r2SCAN+rVV10 gives the PdRb2Se2 (0 1 1) surface [Immm, no. 71] (top layer Rb, then Se, from the bulk band edges) an E_vac − E_CBM of 2.19 eV.

r2SCAN gives the (110) surface of Cs2LiCo(CN)6 [Fm-3m] (ending in 2 N over 2 C, from the bulk band edges) an E_vac − E_CBM of 3.23 eV.

r2SCAN gives the SnMnCa (1 0 1) surface [P4/nmm, no. 129] (top layer Ca, then Mn, from the bulk band edges) an E_vac − E_CBM of 2.18 eV.

r2SCAN gives the Sr2Si5N8 (1 0 0) surface [Pmn21, no. 31] (top layer half a plane of Si2N4, then Sr2Si3N4, from the bulk band edges) an E_vac − E_CBM of 1.87 eV.

r2SCAN gives the copper(II) selenite (0 1 0) surface [P-1, no. 2] (top layer O, then O and Cu, from the bulk band edges) an E_vac − E_CBM of 5.31 eV.

r2SCAN+rVV10 gives the C15H15Cl5Cu5N3S3 (0 1 0) surface [Cm, no. 8] (top layer H, then H, CN, C2H2 and Cl, from the bulk band edges) an E_vac − E_CBM of 1.58 eV.

r2SCAN predicts that the strontium tetraborate (1 1 0) surface [Pmn21, no. 31] (top layer SrO, then O, from the bulk band edges) has an E_vac − E_CBM of -1.44 eV.

HSE06 predicts that the HfBaN2 (1 0 1) surface [P4/nmm, no. 129] (top layer Ba, then N, from the bulk band edges) has an E_vac − E_CBM of 0.68 eV.

r2SCAN gives the (010) surface of TbCuS2 [P21/c] (ending in Tb over S, from the bulk band edges) (remark: 4f levels left out) an E_vac − E_CBM of 2.14 eV.

HSE06 predicts that the (11-20) surface of HgTe [P3221] (ending in Hg (out of 3 Hg) over 2 Te and 3 Hg, from the bulk band edges) has an E_vac − E_CBM of 4.13 eV. In experiments on HgTe (F-43m), the electron affinity is 5.5 eV.

HSE06 predicts that the ZnHgS2 (0 1 0) surface [Pmc21, no. 26] (top layer HgS, then Zn, from the bulk band edges) has an E_vac − E_CBM of 4.71 eV.

HSE06 gives the AuAg3S2 (10-11) surface [R32, no. 155] (top layer Ag, then S, from the bulk band edges) an E_vac − E_CBM of 4.13 eV.

HSE06 predicts that the (110) surface of LuMoO4 [C2/c] (ending in LuO over O, from the bulk band edges) has an E_vac − E_CBM of 2.40 eV.

r2SCAN+rVV10 predicts that the PbCsPSe4 (1 0 0) surface [Pnma, no. 62] (top layer Cs, then Se, from the bulk band edges) has an E_vac − E_CBM of 1.89 eV.

HSE06 gives the orthorhombic Mn2Ca3O7 (1 1 0) surface [Cmc21, no. 36] (top layer O (out of CaO), then Ca (out of CaO) and O, from the bulk band edges) an E_vac − E_CBM of 4.18 eV.

HSE06 predicts that the ZnHg2Te3 (0 1 0) surface [Cc, no. 9] (top layer HgZnTe, then Te, from the bulk band edges) has an E_vac − E_CBM of 4.71 eV.

r2SCAN+rVV10 gives the C6H6O4 (0 0 1) surface [P21/m, no. 11] (top layer H, then H, C and 2 H, from the bulk band edges) an E_vac − E_CBM of 2.53 eV.

r2SCAN+rVV10 gives the phosphorus heptabromide (0 1 1) surface [Pnma, no. 62] (top layer Br, then 2 Br, from the bulk band edges) an E_vac − E_CBM of 5.15 eV.

r2SCAN predicts that the sodium magnesium fluoride (0 0 1) surface [Pnma, no. 62] (top layer 2 F, then F, from the bulk band edges) has an E_vac − E_CBM of 0.99 eV.

HSE06 gives the (010) surface of Na5VO5 [Pbcm] (ending in O over O and 3 Na, from the bulk band edges) an E_vac − E_CBM of 1.60 eV.

r2SCAN predicts that the ZnLaPO (1 0 1) surface [P4/nmm, no. 129] (top layer La, then ZnO, from the bulk band edges) has an E_vac − E_CBM of 1.99 eV.

r2SCAN gives the ZnCu2Sr2O2S2 (1 0 3) surface [I4/mmm, no. 139] (top layer half a plane of ZnO, then Sr, from the bulk band edges) an E_vac − E_CBM of 1.98 eV.

r2SCAN+rVV10 predicts that the MoW3Se4S4 (0001) surface [P-6m2, no. 187] (top layer S, then W, S, Se and W, from the bulk band edges) has an E_vac − E_CBM of 4.36 eV.

r2SCAN predicts that the RhMgSr2O6 (0 0 1) surface [I4/m, no. 87] (top layer MgRhO4, then Sr2O2, from the bulk band edges) has an E_vac − E_CBM of 5.52 eV.

HSE06 gives the CaZnFeAs2O10 (1 1 2) surface [P-1, no. 2] (top layer half a plane of Ca, then O, from the bulk band edges) an E_vac − E_CBM of 6.76 eV.

r2SCAN predicts that the AlY3O6 (11-20) surface [R-3, no. 148] (top layer half a plane of O, then O and 2 Y, from the bulk band edges) has an E_vac − E_CBM of 0.27 eV.

HSE06 gives the CaBa4S5 (10-14) surface [R-3m, no. 166] (top layer half a plane of CaS, then Ba, from the bulk band edges) an E_vac − E_CBM of 1.94 eV.

r2SCAN predicts that the Zn2Ge2AsP3 (1 0 0) surface [C2, no. 5] (top layer half a plane of P, then ZnGe, from the bulk band edges) has an E_vac − E_CBM of 4.11 eV.

HSE06 predicts that the (10-10) surface of wurtzite InSb [P63mc] (ending in InSb over InSb, from the bulk band edges) has an E_vac − E_CBM of 4.40 eV. As measured, InSb (phase not stated) has an electron affinity of 4.59 eV (77 K).

r2SCAN predicts that the Zn3MgSe4 (1 1 0) surface [P-43m, no. 215] (top layer Zn2Se2, then MgZnSe2, from the bulk band edges) has an E_vac − E_CBM of 4.13 eV.

HSE06 predicts that the C30H28CuN8O6S2 (0 1 0) surface [P-1, no. 2] (top layer S, then C, N, H (out of H2N), Cu, C, HN (out of H2N) and C, from the bulk band edges) has an E_vac − E_CBM of 4.56 eV.

r2SCAN gives the Bi2Se3O10 (1 1 0) surface [C2/c, no. 15] (top layer half a plane of O, then O and Se, from the bulk band edges) an E_vac − E_CBM of 3.25 eV.